- Al(CH3CH(CH2)CH3)Br2 on the Al-terminated γ-TiAl(110) surface: rev-vdW-DF2 (remark: this method missed its lab check) adsorption energy (negative if bound) -1.96 eV, formation energy (against Al(s), HBr(g), CH4(g) and H2(g)) -1.56 eV
- clean Co(0001), C atom (bonded to O and Mo; one of 3 alike) of intact adsorbed Mo(CO)6, coverage 1.19 per nm²: r²SCAN ΔSCF on r²SCAN+rVV10 geometries (remark: its lab check passed, but had no case like this; at best metastable, as a reacted form is lower) core-level C 1s binding energy (from the Fermi level, calibrated to one measured line) 285.84 eV
- Sr-substituted polar orthorhombic HfO2 with Sr on 6.25% of cation sites and 3.12% of the O sites vacant to compensate it, (111) film at -2% biaxial strain, one quasi-random Hf30Sr2O62 cell: DFT (LDA) (remark: not checked against measurements) mean static permittivity (at fixed strain) 22.1, static permittivity normal to the film (at fixed strain) 24.8, mean optical permittivity 5.04, static permittivity along the long axis a (at fixed strain) 19.1, static permittivity along b (at fixed strain) 21.5, static permittivity along the polar axis c (at fixed strain) 25.8
- Rh_Mo point defect in suspended monolayer 2H-MoS2: r²SCAN+rVV10 (remark: not checked against measurements) formation energy when neutral (from fcc Rh and bcc Mo) 4.07 eV
- a-InGaZnO4 (cooling rate 270 K/ps), O atom (bonded to 3 In and 1 Zn; 2.36 Å from the defect) at interstitial H (charge -1; as a hydroxyl; nearest metals Ga at 2.4 Å, In at 2.5 Å, Zn at 2.6 Å, In at 2.7 Å and Zn at 2.7 Å): DFT-r2SCAN (remark: not checked against measurements; a learned potential made the glass; it may ionize in a larger cell; metals trap two of the electrons, and in HSE06 such forms are almost never as stable as charge +1; includes a lasting rearrangement of the glass; without the cell's charged background, about 0.2 eV higher per unit of positive charge; with the core hole its sign may differ) initial-state O 1s binding-energy shift (relative to its element's mean in the defect-free film) -0.07 eV, initial-state O 1s binding-energy shift (relative to the same atom without the defect) -0.09 eV
- w-GaN:In with In at 50% of cation sites, stress-free, one quasi-random Ga24In24N48 cell, lowest unconstrained path found for polarization reversal in 48 formula units: HSE06 on r²SCAN+rVV10 geometries calculated band gap (at the transition state) 1.67 eV
- clean, distorted cubic TaN(100) surface, C atom (bonded to 3 H and Si, and to Ta of the surface; one of 2 alike) of intact adsorbed SiMe3(NHSiMe3), coverage 0.65 per nm²: RPBE ΔSCF on r²SCAN+rVV10 geometries (remark: not checked against measurements; the thin slab distorts; the surface is metastable, as it has a lower form; the slab is probably too thin, so it may be 0.4 eV off; at best metastable, as a reacted form is lower; the hole is probably overscreened in this small cell) core-level C 1s binding-energy shift (relative to C bonded to 3 H and Si in gaseous SiMe3(NHSiMe3), after adding the adsorbate-free surface's work function) -1.05 eV
- α-Al2O3, Sb at the Al position, neutral: DFT-PBEsol distance from Sb to O (the 3 nearest O) 2.10 Å, stretching force constant between Sb and O (the 3 nearest O) 7.9 eV/Å², distance from Sb to O (the 4th to 6th nearest O) 2.26 Å, stretching force constant between Sb and O (the 4th to 6th nearest O) 2.5 eV/Å²
- the gas-phase dissociative electron attachment e⁻ + CHF2CF2 → CHF2⁻ + CF2, parent molecule: 1,1,2,2-tetrafluoroethyl radical: CCSD(T)//ωB97X-D3(BJ) (remark: not checked against measurements) thermochemical threshold energy at 0 K 1.56 eV
- bare TiN(100), Xe atom (bonded to Ti of the surface) of reacted XeF2 (split into Xe (on Ti) and 2 × F (on Ti)), coverage 0.86 per nm²: r²SCAN ΔSCF on r²SCAN+rVV10 geometries (remark: not checked against measurements; other products may be lower; the hole is probably overscreened in this small cell) core-level Xe 3d5/2 binding-energy shift (relative to Xe bonded to 2 F in gaseous XeF2, after adding the adsorbate-free surface's work function) -5.50 eV, final-state (screening) part of the Xe 3d5/2 shift (relative to Xe bonded to 2 F in gaseous XeF2, after adding the adsorbate-free surface's work function) -1.72 eV
- amorphous In-Ga-Zn oxide (In:Ga:Zn = 1:3:2), Ga atom (with a share of the trapped electrons; neighbours O at 1.87, 1.91 and 1.97 Å; nearest metal Ga at 2.54 Å; 3.46 Å from the defect) at interstitial H (charge -1; as a hydroxyl; nearest metals Ga at 2.4 Å, In at 2.7 Å, In at 2.8 Å, Ga at 3.1 Å and Zn at 3.4 Å): DFT-r2SCAN (remark: such values missed their lab check; a learned potential made the glass; metals trap two of the electrons, and in HSE06 such forms are almost never as stable as charge +1; the sign means little, as η is near 1) quadrupole coupling C_Q of ⁷¹Ga 18.0 MHz, field-gradient asymmetry η 0.91
- H2 adsorbed on Rh(111) precovered with 2.5 (EtCp) per nm², 1.57 nm² cell: optB88-vdW//rev-vdW-DF2 (remark: the same calculation in rev-vdW-DF2 missed its lab check on clean surfaces; an adsorbed state may be short-lived; it may split as it lands) adsorption energy (negative if bound) -0.07 eV